Relaxed structures from a DFT study of In on Hf's site near the interface of amorphous HfO2 on amorphous In2O3

They can include metastable forms and reference structures, such as a clean host or a free molecule. Learned potentials proposed many of the starting structures, and made any amorphous part.

A periodic cell (Hf39In53O158, net moment 1 μB), relaxed in r2SCAN:
250
Lattice="11 0 0 0 11 0 0 0 26.2338" pbc="T T T"
O 10.889 9.504 0.028
Hf 7.714 8.158 0.212
Hf 5.604 5.493 0.329
O 9.519 7.155 0.262
O 5.846 9.483 0.262
O 10.993 4.584 0.42
O 3.907 6.461 0.511
In 9.83 0.247 0.622
O 1.073 0.839 0.576
In 1.814 5.706 0.581
O 7.732 0.892 0.737
O 2.724 3.696 0.997
O 2.805 9.682 1.135
In 5.732 0.358 1.393
In 0.768 2.921 1.425
In 4.332 8.295 1.413
O 3.781 1.285 1.597
O 6.514 7.189 1.639
O 8.673 9.354 1.665
O 9.911 1.991 1.884
In 10.727 8.338 1.914
In 7.935 2.874 2.043
O 5.575 4.619 2.107
O 1.514 7.255 2.082
In 2.132 0.16 2.466
O 6.102 2.032 2.635
In 4.188 3.08 2.703
O 1.022 4.758 2.899
O 8.252 4.725 3.038
O 0.211 10.187 3.087
O 5.636 10.161 3.21
O 1.376 1.958 3.294
In 7.5 9.174 3.332
O 4.266 7.488 3.384
In 6.491 5.942 3.457
In 10.156 5.331 3.613
O 10.007 7.448 3.727
In 2.362 6.437 3.789
In 10.29 1.408 3.907
O 8.254 1.98 4.073
O 3.498 4.516 4.183
In 6.345 0.941 4.55
O 7.15 7.579 4.507
O 2.7 10.548 4.489
O 4.343 1.997 4.635
O 10.426 3.408 4.741
In 1.57 3.605 4.673
In 4.249 9.032 4.839
O 7.913 10.425 4.929
In 0.82 9.595 5.066
O 2.251 8.034 5.279
O 6.416 5.001 5.406
In 8.307 3.57 5.495
O 1.259 5.584 5.566
In 8.957 7.509 5.643
O 10.714 0.458 5.689
O 9.236 5.481 5.674
In 4.8 3.706 5.812
In 3.212 0.859 6.118
O 5.124 10.681 6.127
O 6.69 2.384 6.188
O 1.832 2.539 6.442
O 10.375 8.867 6.466
O 4.632 7.896 6.615
In 9.002 10.529 6.66
In 10.751 4.925 7.032
In 2.627 6.7 6.987
In 6.025 6.318 7.134
O 4.184 5.177 7.243
O 7.596 7.874 7.188
O 4.22 2.314 7.443
O 9.626 3.076 7.402
In 0.327 1.558 7.528
O 1.886 10.846 7.541
In 6.012 1.327 7.82
In 5.753 9.301 7.844
O 1.572 4.981 8.125
O 7.419 10.742 8.062
O 10.09 6.443 8.327
O 10.137 0.064 8.394
In 2.948 3.549 8.53
O 7.284 5.117 8.57
O 1.697 7.646 8.567
In 0.35 9.199 8.572
O 4.71 10.908 8.937
In 8.265 7.131 9.09
O 5.93 7.605 9.075
In 8.69 3.453 9.323
O 1.509 2.089 9.351
In 2.659 0.252 9.541
O 6.628 2.353 9.545
In 0.722 6.006 9.728
O 9.544 8.831 9.694
O 10.465 4.284 9.942
In 8.641 10.78 9.997
In 6.007 4.437 10.122
O 4.024 4.064 10.192
O 1.352 9.906 10.391
O 9.305 1.776 10.618
In 5.595 0.793 10.772
O 6.663 9.979 10.799
In 0.351 2.814 11.089
In 5.62 7.962 11.107
O 7.893 7.28 11.177
O 3.515 7.387 11.222
O 3.62 0.966 11.286
O 7.798 4.231 11.277
O 0.412 7.109 11.444
O 1.643 4.713 11.499
O 5.683 5.859 11.645
In 9.663 8.249 11.812
In 3.625 5.367 11.942
In 1.955 8.562 11.867
O 8.984 10.261 12.073
In 8.266 2.568 12.419
O 6.67 1.214 12.459
In 7.6 5.834 12.712
O 1.046 1.656 12.768
In 3.11 2.11 12.937
O 10.195 3.652 12.851
In 0.211 5.478 12.943
O 4.411 3.65 13.1
O 5.772 8.656 13.102
In 7.083 10.258 13.127
O 0.221 9.013 13.269
O 9.452 6.751 13.412
O 3.099 8.968 13.588
In 10.225 10.782 13.659
O 9.239 1.561 14.014
O 3.896 6.045 14.126
O 7.203 3.481 14.2
O 1.479 4.06 14.265
O 6.482 6.053 14.441
O 3.662 0.936 14.56
Hf 0.134 2.644 14.552
O 8.814 9.343 14.626
O 0.816 6.51 14.7
Hf 4.567 8.014 14.68
In 2.196 10.391 14.745
Hf 5.363 4.272 14.796
O 6.863 0.318 15.097
Hf 10.373 7.873 15.138
O 0.509 0.563 15.16
Hf 2.41 5.509 15.509
Hf 7.925 2.168 15.621
O 9.664 3.531 15.684
O 6.229 8.576 15.714
O 1.013 8.931 15.8
O 3.553 3.831 15.913
O 3.767 9.756 16.118
Hf 4.893 0.605 16.185
O 5.864 2.545 16.243
O 9.28 6.391 16.216
O 3.319 7.211 16.303
In 7.146 6.803 16.351
Hf 7.971 9.998 16.426
O 9.15 0.699 16.566
O 0.93 2.49 16.584
O 5.697 5.266 16.68
O 9.803 8.963 16.96
Hf 9.357 4.687 17.303
Hf 2.309 8.605 17.333
Hf 0.082 0.877 17.421
O 1.781 5.082 17.396
O 8.01 3.145 17.488
O 6.261 10.77 17.497
O 3.592 1.125 17.613
Hf 2.581 3.15 17.646
O 7.696 8.371 17.722
Hf 6.243 3.955 18.009
O 1.271 10.371 18.036
O 0.763 7.486 18.13
O 7.676 5.545 18.302
O 4.409 3.385 18.568
O 10.63 4.481 18.779
O 8.555 10.306 18.865
O 10.048 1.626 19.035
O 1.486 1.717 18.966
Hf 10.166 8.644 18.993
O 3.176 9.088 19.161
Hf 6.6 9.725 19.151
Hf 1.252 5.85 19.342
Hf 2.904 0.186 19.399
O 5.853 7.9 19.383
O 2.146 3.923 19.648
O 3.186 6.291 19.615
O 9.067 7.28 19.887
O 4.962 10.74 19.933
Hf 0.236 2.982 20.14
O 6.113 4.491 20.098
Hf 7.158 6.423 20.17
Hf 8.953 0.613 20.446
O 10.535 10.018 20.405
Hf 4.097 3.696 20.529
Hf 4.042 7.731 20.509
O 7.209 1.826 20.598
O 0.472 7.55 20.594
O 3.667 1.723 20.797
O 7.192 10.285 21.082
O 0.296 4.982 21.172
O 1.97 10.772 21.242
O 9.592 2.525 21.349
O 8.436 5.183 21.284
Hf 5.628 0.806 21.549
O 5.497 6.695 21.489
Hf 7.452 3.525 21.823
Hf 9.899 6.586 21.847
Hf 0.887 9.151 21.811
O 1.102 2.521 21.998
O 3.2 4.739 21.992
O 7.826 7.631 21.998
O 2.799 8.1 22.054
O 5.376 2.874 22.16
O 9.287 0.186 22.415
O 10.027 8.569 22.679
O 4.268 10.956 22.75
Hf 2.484 1.105 22.835
Hf 8.056 9.592 22.907
Hf 1.322 4.493 23.011
O 6.465 4.813 23.189
O 0.68 6.525 23.172
Hf 10.238 1.832 23.291
Hf 6.491 6.832 23.355
O 6.788 0.346 23.544
O 8.203 2.807 23.511
Hf 4.448 4.421 23.617
O 6.171 8.859 23.643
O 0.81 0.62 23.794
O 3.011 2.845 23.833
O 9.244 6.307 23.895
O 4.567 6.463 23.948
O 1.184 9.065 23.868
O 10.755 3.709 24
Hf 2.643 7.331 24.025
O 2.501 5.253 24.509
Hf 5.04 10.328 24.547
Hf 10.483 7.898 24.705
O 8.596 9.053 24.823
O 3.139 0.45 24.877
O 3.546 8.928 24.939
O 9.378 1.182 25.038
Hf 7.439 1.801 25.103
In 9.406 4.787 25.348
O 6.899 6.579 25.401
O 4.996 3.902 25.507
O 5.489 1.152 25.595
O 1.281 7.366 25.615
Hf 1.807 10.109 25.599
In 3.559 2.264 25.885
O 7.831 3.638 26.195

A periodic cell (Hf39In53O158, charge -1), relaxed in r2SCAN:
250
Lattice="11 0 0 0 11 0 0 0 26.2338" pbc="T T T"
O 10.889 9.526 0.022
Hf 7.729 8.191 0.203
Hf 5.559 5.535 0.331
O 9.53 7.191 0.27
O 5.844 9.509 0.251
O 10.992 4.619 0.427
In 9.845 0.261 0.629
O 1.083 0.866 0.572
In 1.81 5.745 0.575
O 3.886 6.508 0.581
O 7.742 0.904 0.747
O 2.727 3.713 1.018
O 2.801 9.695 1.112
In 5.744 0.378 1.389
In 0.774 2.946 1.425
In 4.351 8.347 1.456
O 3.792 1.294 1.606
O 6.52 7.269 1.685
O 8.674 9.383 1.669
O 9.92 2.012 1.88
In 10.714 8.354 1.901
In 7.94 2.879 2.033
O 5.586 4.646 2.103
O 1.488 7.266 2.103
In 2.131 0.164 2.445
O 6.107 2.05 2.643
In 4.197 3.099 2.699
O 1.029 4.766 2.904
O 8.266 4.73 3.025
O 0.206 10.202 3.085
O 5.63 10.161 3.194
O 1.381 1.961 3.293
In 7.479 9.14 3.318
O 4.256 7.507 3.412
In 6.517 5.944 3.453
In 10.165 5.343 3.61
O 9.974 7.458 3.716
In 2.368 6.445 3.791
In 10.299 1.41 3.897
O 8.26 1.975 4.071
O 3.507 4.517 4.186
O 7.129 7.574 4.541
O 2.7 10.549 4.479
In 6.354 0.931 4.553
O 4.354 1.995 4.633
O 10.431 3.412 4.729
In 1.576 3.607 4.669
In 4.25 9.035 4.872
O 7.913 10.406 4.913
In 0.825 9.601 5.059
O 2.256 8.04 5.297
O 6.437 4.982 5.396
In 8.315 3.564 5.49
O 1.262 5.588 5.56
In 8.958 7.511 5.646
O 10.716 0.461 5.685
O 9.245 5.482 5.672
In 4.818 3.695 5.81
In 3.221 0.858 6.108
O 5.123 10.669 6.13
O 6.703 2.365 6.203
O 1.838 2.54 6.439
O 10.383 8.867 6.458
In 9.005 10.526 6.645
O 4.641 7.897 6.655
In 10.762 4.922 7.03
In 2.641 6.694 6.989
In 6.044 6.314 7.12
O 4.201 5.175 7.219
O 7.608 7.873 7.201
O 4.227 2.303 7.444
O 9.631 3.065 7.369
In 0.337 1.546 7.523
O 1.898 10.845 7.531
In 6.018 1.327 7.853
In 5.773 9.289 7.887
O 7.428 10.739 8.047
O 1.592 4.985 8.111
O 10.093 6.435 8.329
O 10.148 0.047 8.385
In 2.958 3.546 8.52
O 7.286 5.104 8.532
O 1.698 7.636 8.56
In 0.369 9.199 8.57
O 4.728 10.899 8.959
In 8.272 7.116 9.109
O 5.982 7.588 9.117
O 1.526 2.079 9.341
In 8.7 3.46 9.274
In 2.681 0.247 9.536
O 6.62 2.339 9.587
In 0.733 6.002 9.721
O 9.565 8.816 9.695
O 10.506 4.252 9.861
In 8.641 10.756 9.992
O 4.048 4.117 10.148
In 6.034 4.455 10.126
O 1.408 9.873 10.378
O 9.322 1.76 10.556
In 5.593 0.766 10.841
O 6.709 9.986 10.777
In 0.354 2.81 11.063
O 7.866 4.271 11.188
O 7.946 7.237 11.215
O 3.585 7.343 11.152
In 5.697 7.941 11.165
O 3.604 0.986 11.292
O 1.651 4.683 11.483
O 0.456 7.105 11.451
O 5.725 5.822 11.711
In 9.716 8.244 11.806
In 3.64 5.343 11.928
In 2.065 8.532 11.86
O 9.045 10.235 12.083
In 8.281 2.583 12.296
O 6.719 1.2 12.499
O 0.939 1.605 12.763
O 10.192 3.674 12.794
In 7.634 5.79 12.797
In 0.24 5.466 12.933
In 3.022 2.089 12.974
O 4.345 3.607 13.068
O 5.892 8.701 13.13
O 0.402 9.134 13.219
In 7.218 10.269 13.229
O 9.498 6.801 13.457
O 3.247 8.792 13.59
In 10.373 10.886 13.567
O 9.21 1.581 13.91
O 7.209 3.713 13.988
O 3.928 5.973 14.13
O 1.431 4.01 14.292
O 3.598 0.83 14.491
O 6.476 6.235 14.486
Hf 0.035 2.667 14.568
O 0.894 6.524 14.605
Hf 5.316 4.365 14.742
Hf 4.805 7.918 14.748
In 2.25 10.21 14.695
O 9.023 9.535 14.768
O 6.923 0.351 15.115
Hf 10.476 7.942 15.079
O 0.62 0.592 15.218
Hf 7.769 2.277 15.394
O 9.517 3.669 15.541
Hf 2.407 5.532 15.529
O 6.419 8.566 15.816
O 1.121 8.85 15.844
O 5.761 2.575 15.906
O 3.473 3.812 15.901
Hf 4.859 0.623 16.122
O 3.859 9.707 16.09
O 3.434 7.154 16.317
O 9.182 1.148 16.489
In 7.381 6.874 16.518
O 9.492 7.098 16.531
O 5.673 5.296 16.582
Hf 8.083 10.231 16.587
O 0.597 2.606 16.715
O 10.081 9.863 17.24
Hf 0.15 0.575 17.358
O 7.764 3.074 17.435
O 1.771 5.085 17.41
Hf 2.457 8.568 17.362
O 6.103 10.698 17.399
Hf 9.749 3.307 17.496
O 3.629 1.247 17.562
Hf 2.581 3.144 17.646
O 1.694 10.43 17.887
Hf 6.209 4.143 18.029
O 7.951 8.63 18.003
O 0.829 7.528 18.16
O 7.425 5.751 18.349
O 4.371 3.525 18.554
Hf 10.014 8.429 18.715
O 8.151 10.979 18.716
O 10.066 1.771 18.898
O 10.62 4.427 18.867
O 1.492 1.667 18.962
Hf 6.537 9.815 19.13
O 3.267 9.07 19.239
Hf 1.219 5.835 19.337
Hf 2.954 0.199 19.398
O 5.851 7.958 19.521
O 3.179 6.239 19.635
O 2.148 3.909 19.665
O 4.972 10.905 19.907
O 9.098 7.134 19.953
O 10.365 9.893 20.114
Hf 0.334 2.952 20.214
O 6.091 4.492 20.167
Hf 7.14 6.461 20.216
Hf 8.923 0.65 20.397
Hf 4.076 3.754 20.549
O 0.509 7.449 20.638
Hf 4.036 7.671 20.56
O 7.22 1.884 20.724
O 3.645 1.783 20.841
O 7.201 10.307 21.068
O 0.313 4.924 21.237
O 1.887 10.793 21.199
O 9.687 2.424 21.324
O 8.403 5.162 21.367
Hf 5.631 0.858 21.575
O 5.464 6.637 21.585
Hf 0.809 9.133 21.702
Hf 9.905 6.532 21.837
Hf 7.376 3.571 21.909
O 3.178 4.761 22.043
O 7.795 7.654 22.021
O 1.136 2.505 22.072
O 2.76 8.104 22.057
O 5.332 2.908 22.237
O 9.365 0.108 22.368
O 10.018 8.533 22.628
O 4.263 10.936 22.728
Hf 2.499 1.09 22.849
Hf 8.06 9.582 22.867
Hf 1.316 4.472 23.08
Hf 10.252 1.774 23.286
O 6.46 4.803 23.327
O 0.646 6.482 23.25
Hf 6.497 6.838 23.395
O 6.785 0.354 23.527
O 8.244 2.776 23.504
Hf 4.428 4.432 23.667
O 6.171 8.859 23.67
O 1.146 9.065 23.803
O 0.84 0.605 23.851
O 2.99 2.848 23.876
O 9.202 6.308 23.913
O 10.75 3.653 24.039
O 4.566 6.468 24.04
Hf 2.626 7.345 24.011
Hf 5.042 10.333 24.545
O 2.492 5.266 24.569
Hf 10.48 7.895 24.679
O 8.606 9.051 24.798
O 3.162 0.449 24.88
O 3.528 8.947 24.9
O 9.367 1.11 25.016
Hf 7.455 1.785 25.097
In 9.408 4.772 25.334
O 6.898 6.601 25.454
Hf 1.79 10.103 25.548
O 5.5 1.167 25.591
O 4.964 3.919 25.563
O 1.296 7.439 25.622
In 3.545 2.259 25.905
O 7.859 3.607 26.18

A periodic cell (Hf39In53O158, charge +1), relaxed in r2SCAN:
250
Lattice="11 0 0 0 11 0 0 0 26.2338" pbc="T T T"
O 10.879 9.512 0.02
Hf 7.718 8.157 0.221
Hf 5.635 5.465 0.328
O 9.525 7.16 0.259
O 5.839 9.467 0.275
O 10.994 4.587 0.431
O 3.928 6.421 0.513
In 9.827 0.255 0.608
O 1.077 0.841 0.569
In 1.825 5.699 0.554
O 7.733 0.9 0.731
O 2.738 3.687 0.989
O 2.794 9.682 1.122
In 5.747 0.341 1.401
In 0.784 2.917 1.411
In 4.303 8.276 1.364
O 3.802 1.278 1.598
O 6.557 7.152 1.643
O 8.678 9.357 1.675
O 9.926 1.99 1.88
In 10.742 8.334 1.896
In 7.947 2.853 2.04
O 5.609 4.586 2.104
O 1.53 7.252 2.065
In 2.15 0.159 2.454
O 6.125 2.01 2.655
In 4.215 3.063 2.707
O 1.054 4.76 2.899
O 8.277 4.677 3.084
O 0.231 10.185 3.085
O 1.405 1.956 3.287
O 4.278 7.481 3.344
In 7.517 9.146 3.344
O 5.67 10.163 3.251
In 6.521 5.912 3.448
In 10.185 5.322 3.611
O 10.022 7.441 3.717
In 2.388 6.425 3.765
In 10.329 1.396 3.891
O 8.288 1.929 4.083
O 3.538 4.49 4.189
O 7.164 7.545 4.516
O 2.743 10.539 4.479
In 6.391 0.918 4.57
O 4.397 1.964 4.656
O 10.456 3.396 4.735
In 1.599 3.606 4.663
In 4.276 9.011 4.803
In 0.857 9.585 5.043
O 7.918 10.361 4.993
O 2.28 8.024 5.266
O 6.45 4.951 5.399
In 8.338 3.55 5.471
O 1.287 5.581 5.562
In 8.99 7.509 5.629
O 10.762 0.456 5.682
O 9.26 5.477 5.689
In 4.84 3.657 5.831
In 3.268 0.839 6.111
O 6.749 2.333 6.238
O 5.177 10.651 6.175
O 1.917 2.557 6.433
O 10.417 8.865 6.461
O 4.671 7.844 6.564
In 9.051 10.533 6.671
In 10.776 4.948 7.045
In 2.668 6.675 6.964
In 6.064 6.28 7.096
O 4.221 5.135 7.244
O 7.621 7.877 7.176
O 9.671 3.069 7.382
In 0.394 1.589 7.482
O 4.267 2.251 7.5
O 1.973 10.85 7.532
In 5.815 9.264 7.757
In 6.069 1.291 7.896
O 1.599 4.989 8.121
O 7.518 10.711 8.214
O 10.266 0.061 8.345
O 10.155 6.53 8.307
In 2.969 3.539 8.503
In 0.392 9.132 8.528
O 7.282 5.118 8.566
O 1.794 7.639 8.58
O 5.95 7.613 9.037
O 4.831 10.806 9.041
In 8.299 7.13 9.065
O 1.516 2.109 9.334
In 8.701 3.46 9.266
In 2.683 0.267 9.513
O 6.697 2.31 9.594
In 0.773 6.022 9.736
O 9.568 8.866 9.691
O 10.459 4.338 9.875
In 8.922 10.893 9.959
In 5.991 4.353 10.102
O 4 4.107 10.185
O 1.351 9.919 10.35
O 9.409 1.829 10.621
In 5.559 0.561 10.899
In 5.494 7.762 11.03
In 0.364 2.906 11.07
O 7.865 7.271 11.134
O 3.592 1.018 11.245
O 7.819 4.196 11.187
O 3.438 7.308 11.281
O 0.364 7.14 11.437
O 1.608 4.75 11.494
O 5.694 5.784 11.69
O 5.915 9.628 11.717
In 9.601 8.286 11.81
In 1.897 8.58 11.831
In 3.597 5.31 11.994
O 8.815 10.279 12.012
O 6.726 1.171 12.424
In 8.26 2.568 12.378
In 7.738 5.734 12.601
O 0.976 1.694 12.75
O 10.158 3.745 12.823
In 3.044 2.091 12.921
In 0.191 5.549 12.974
O 4.363 3.615 13.104
O 0.143 9.092 13.239
O 9.409 6.821 13.411
In 6.999 10.286 13.405
O 3.026 8.989 13.544
In 10.161 10.874 13.563
O 9.251 1.669 14.003
O 7.202 3.64 14.103
O 1.47 4.101 14.224
O 3.878 6.057 14.186
O 6.608 5.974 14.351
O 6.254 7.41 14.539
O 3.581 0.963 14.56
Hf 0.112 2.697 14.559
O 8.752 9.498 14.662
Hf 5.268 4.258 14.809
O 0.744 6.545 14.757
O 5.527 9.732 14.807
In 2.125 10.448 14.76
Hf 4.257 8.143 14.854
O 0.439 0.589 15.135
O 7.042 0.598 15.196
Hf 10.338 7.999 15.184
Hf 2.342 5.506 15.535
Hf 7.938 2.383 15.606
O 9.694 3.712 15.662
O 1.042 8.946 15.766
O 3.519 3.843 15.9
Hf 4.959 0.455 16.058
O 5.87 2.706 16.172
O 9.223 6.516 16.245
O 3.587 9.745 16.265
O 3.252 7.207 16.385
O 0.938 2.521 16.545
In 7.154 6.881 16.51
Hf 8.117 10.276 16.549
O 9.23 0.973 16.626
O 5.681 5.378 16.611
O 9.764 9.059 16.961
O 6.965 8.719 17.244
Hf 9.373 4.795 17.319
Hf 0.112 0.92 17.435
O 1.758 5.06 17.408
Hf 2.192 8.616 17.41
O 6.294 0.085 17.55
O 3.563 1.092 17.55
O 8.014 3.289 17.494
Hf 2.602 3.107 17.639
Hf 6.21 4.045 17.967
O 0.674 7.428 18.102
O 1.144 10.313 18.131
O 7.629 5.658 18.292
O 4.417 3.406 18.546
O 10.611 4.487 18.796
O 8.502 10.27 18.792
O 1.488 1.727 18.938
Hf 10.183 8.713 18.965
O 10.061 1.608 19.063
Hf 6.503 9.773 19.059
O 3.157 9.106 19.177
Hf 2.918 0.208 19.374
Hf 1.246 5.838 19.351
O 5.849 7.926 19.43
O 2.148 3.915 19.645
O 3.168 6.319 19.599
O 8.965 7.407 19.785
O 4.93 10.755 19.932
Hf 0.227 2.983 20.146
O 6.108 4.52 20.077
Hf 7.128 6.471 20.219
Hf 8.927 0.606 20.443
O 10.471 10.051 20.434
Hf 4.101 3.707 20.52
Hf 4.032 7.745 20.517
O 7.197 1.84 20.598
O 0.432 7.574 20.578
O 3.661 1.736 20.781
O 7.187 10.279 21.033
O 0.298 4.991 21.168
O 8.461 5.198 21.24
O 1.947 10.793 21.227
O 9.574 2.531 21.346
Hf 5.63 0.817 21.546
O 5.462 6.704 21.518
Hf 7.462 3.543 21.803
Hf 9.891 6.607 21.842
Hf 0.867 9.178 21.806
O 1.09 2.53 21.995
O 3.198 4.747 21.983
O 7.822 7.611 22.005
O 2.774 8.114 22.047
O 5.373 2.89 22.148
O 9.247 0.208 22.419
O 10.009 8.583 22.675
O 4.255 10.965 22.738
Hf 2.473 1.111 22.822
Hf 8.035 9.6 22.885
Hf 1.318 4.498 23.006
O 6.469 4.833 23.164
O 0.673 6.535 23.157
Hf 10.225 1.841 23.285
Hf 6.467 6.846 23.375
O 6.768 0.361 23.52
O 8.191 2.828 23.507
Hf 4.449 4.425 23.605
O 6.152 8.876 23.619
O 0.797 0.623 23.782
O 3.011 2.85 23.822
O 9.258 6.306 23.888
O 1.171 9.074 23.859
O 10.754 3.713 24
O 4.553 6.464 23.961
Hf 2.629 7.338 24.011
O 2.49 5.257 24.505
Hf 5.027 10.338 24.533
Hf 10.473 7.906 24.696
O 8.572 9.047 24.809
O 3.132 0.456 24.868
O 3.539 8.929 24.938
O 9.365 1.198 25.033
Hf 7.428 1.817 25.094
In 9.413 4.789 25.347
O 6.901 6.584 25.4
O 5.018 3.887 25.486
O 5.492 1.138 25.599
O 1.276 7.372 25.606
Hf 1.797 10.118 25.586
In 3.57 2.262 25.876
O 7.825 3.654 26.201

A periodic cell (Hf39In53O158, charge +1), relaxed in r2SCAN:
250
Lattice="11 0 0 0 11 0 0 0 26.2338" pbc="T T T"
O 10.888 9.501 0.011
Hf 7.722 8.145 0.226
Hf 5.558 5.509 0.31
O 9.528 7.17 0.282
O 5.842 9.477 0.257
O 10.973 4.571 0.412
O 3.862 6.463 0.522
In 9.831 0.238 0.622
O 1.077 0.845 0.55
In 1.782 5.7 0.631
O 7.739 0.871 0.728
O 2.725 3.688 0.984
O 2.796 9.701 1.116
In 5.744 0.355 1.385
In 0.77 2.904 1.382
In 4.311 8.304 1.392
O 3.8 1.289 1.589
O 6.486 7.198 1.631
O 8.67 9.359 1.675
O 9.912 1.989 1.873
In 10.727 8.36 1.908
In 7.943 2.883 2.025
O 5.586 4.626 2.084
O 1.517 7.3 2.086
In 2.141 0.177 2.449
O 6.12 2.036 2.624
In 4.208 3.089 2.687
O 1.035 4.801 2.865
O 8.265 4.739 3.01
O 0.212 10.223 3.071
O 5.649 10.195 3.238
O 1.386 1.983 3.268
In 7.502 9.198 3.348
In 6.509 5.948 3.434
O 4.261 7.522 3.373
In 10.161 5.36 3.583
O 10.025 7.479 3.733
In 2.375 6.478 3.783
In 10.308 1.444 3.895
O 8.27 2.009 4.079
O 3.523 4.531 4.164
O 7.162 7.584 4.499
O 2.715 10.588 4.484
In 6.369 0.974 4.559
O 4.385 2.015 4.639
In 1.593 3.64 4.63
O 10.451 3.446 4.739
In 4.254 9.066 4.819
In 0.824 9.63 5.038
O 7.904 10.438 4.971
O 2.254 8.08 5.277
O 6.434 5.011 5.399
In 8.321 3.596 5.498
O 1.293 5.619 5.542
O 9.237 5.516 5.646
In 8.972 7.546 5.638
O 10.731 0.5 5.681
In 4.815 3.726 5.81
In 3.247 0.891 6.117
O 6.732 2.384 6.226
O 5.146 10.702 6.164
O 1.889 2.593 6.407
O 10.39 8.917 6.463
O 4.641 7.917 6.589
In 9.015 10.573 6.673
In 10.771 4.985 6.981
In 2.651 6.74 6.969
In 6.041 6.355 7.111
O 4.198 5.208 7.23
O 7.598 7.941 7.171
O 9.658 3.148 7.415
In 0.368 1.649 7.479
O 4.251 2.339 7.464
O 1.94 10.909 7.557
In 5.761 9.357 7.798
In 6.055 1.391 7.901
O 1.57 5.023 8.106
O 7.478 10.786 8.201
O 10.221 0.14 8.342
O 10.082 6.493 8.288
In 2.975 3.613 8.509
In 0.406 9.257 8.519
O 7.278 5.193 8.583
O 1.725 7.688 8.559
O 4.776 10.962 9.029
In 8.271 7.21 9.075
O 5.928 7.699 9.053
O 1.506 2.176 9.324
In 8.714 3.58 9.328
In 2.678 0.36 9.553
O 6.679 2.418 9.603
In 0.716 6.064 9.689
O 9.576 8.92 9.664
O 10.458 4.394 10.018
In 8.866 10.95 9.953
O 4.03 4.141 10.174
In 6.024 4.462 10.151
O 1.348 9.994 10.356
O 9.39 1.896 10.617
In 5.524 0.834 10.893
In 0.386 2.877 11.089
O 7.859 7.38 11.142
In 5.463 7.961 11.056
O 3.42 7.365 11.221
O 3.542 1.163 11.31
O 7.821 4.361 11.313
O 0.363 7.137 11.409
O 6.127 9.89 11.425
O 1.628 4.724 11.535
O 5.643 5.9 11.648
In 9.63 8.304 11.791
In 1.891 8.604 11.793
In 3.605 5.342 11.962
O 8.961 10.332 11.992
O 6.795 1.314 12.388
In 8.321 2.7 12.441
In 7.525 6.001 12.73
O 0.936 1.571 12.766
O 10.232 3.685 12.896
In 0.142 5.538 12.902
In 3.003 2.216 13.05
O 4.455 3.65 13.123
O 0.236 9.053 13.208
In 7.174 10.428 13.21
O 5.8 7.836 13.277
O 9.417 6.856 13.42
O 3.091 9.051 13.488
In 10.368 10.899 13.481
O 9.261 1.57 14.025
O 3.787 6.024 14.101
O 7.195 3.389 14.213
O 1.6 3.892 14.207
O 6.093 8.875 14.29
O 3.698 0.945 14.563
Hf 0.117 2.637 14.601
O 6.64 5.862 14.603
O 8.929 9.469 14.642
O 0.76 6.41 14.714
Hf 4.242 7.99 14.663
Hf 5.393 4.201 14.848
In 2.248 10.44 14.801
O 6.949 0.337 15.155
O 0.532 0.552 15.187
Hf 10.407 7.951 15.164
Hf 2.367 5.403 15.503
Hf 7.959 2.2 15.651
O 9.682 3.6 15.681
O 1.173 8.871 15.728
O 3.559 3.773 15.937
O 3.895 9.671 16.103
Hf 4.946 0.629 16.218
O 5.876 2.564 16.256
O 9.307 6.456 16.273
O 3.304 7.122 16.31
In 7.157 6.726 16.424
Hf 8.187 10.109 16.501
O 9.252 0.831 16.631
O 0.935 2.501 16.606
O 5.617 5.256 16.748
O 9.861 8.971 16.965
O 6.945 8.603 17.122
Hf 9.383 4.723 17.32
Hf 0.16 0.856 17.442
O 1.781 5.033 17.407
Hf 2.326 8.545 17.367
O 6.357 0.03 17.546
O 8.026 3.197 17.498
O 3.567 1.068 17.584
Hf 2.605 3.112 17.675
Hf 6.241 3.953 18.041
O 1.325 10.305 18.038
O 0.808 7.43 18.119
O 7.663 5.583 18.297
O 4.435 3.293 18.597
O 10.638 4.446 18.796
O 8.52 10.124 18.783
O 1.505 1.673 18.974
Hf 10.225 8.609 18.97
Hf 6.514 9.703 19.03
O 10.072 1.542 19.051
O 3.236 9.043 19.165
Hf 2.92 0.137 19.418
Hf 1.279 5.794 19.36
O 5.885 7.857 19.424
O 3.206 6.257 19.613
O 2.164 3.878 19.659
O 9.019 7.303 19.796
O 4.962 10.732 19.905
Hf 0.231 2.933 20.149
O 6.124 4.467 20.113
Hf 7.156 6.408 20.217
Hf 8.939 0.531 20.414
O 10.532 9.987 20.385
Hf 4.065 7.678 20.54
O 7.219 1.783 20.583
Hf 4.118 3.639 20.551
O 0.462 7.504 20.582
O 3.655 1.676 20.825
O 7.199 10.218 21.006
O 0.314 4.937 21.175
O 1.972 10.714 21.233
O 9.586 2.467 21.335
O 8.477 5.136 21.259
Hf 5.656 0.755 21.546
O 5.493 6.651 21.538
Hf 7.48 3.48 21.807
Hf 9.91 6.545 21.847
Hf 0.889 9.105 21.817
O 1.102 2.47 21.991
O 3.22 4.709 21.99
O 7.843 7.564 21.992
O 2.79 8.041 22.062
O 5.398 2.825 22.156
O 9.275 0.139 22.381
O 10.025 8.531 22.667
O 4.271 10.899 22.727
Hf 2.506 1.068 22.821
Hf 8.044 9.547 22.873
Hf 1.338 4.448 23.012
O 6.489 4.774 23.179
O 0.666 6.477 23.173
Hf 10.245 1.774 23.271
Hf 6.523 6.787 23.391
O 6.786 0.303 23.493
O 8.225 2.771 23.501
Hf 4.466 4.392 23.619
O 6.165 8.818 23.615
O 0.824 0.558 23.776
O 3.017 2.816 23.818
O 9.233 6.267 23.892
O 1.181 9.014 23.869
O 10.773 3.645 23.993
O 4.602 6.418 24.018
Hf 2.645 7.289 24.048
O 2.513 5.219 24.494
Hf 5.043 10.292 24.533
Hf 10.475 7.866 24.709
O 8.573 9.005 24.797
O 3.154 0.432 24.857
O 3.541 8.903 24.942
O 9.38 1.116 25.01
Hf 7.45 1.763 25.09
In 9.409 4.717 25.305
O 6.924 6.546 25.426
O 5.004 3.879 25.51
O 5.503 1.121 25.568
O 1.266 7.316 25.613
Hf 1.799 10.11 25.571
In 3.568 2.247 25.874
O 7.858 3.575 26.168
